{"compound": "Fe4Ni3Cu", "space_group": "I4/mmm, tetragonal", "method": "r²SCAN", "density [g/cm³]": 8.50, "energy above competing phases [meV/atom]": 36, "cohesive energy [eV/atom]": 4.61, "states at Fermi level [per eV per atom]": 0.52}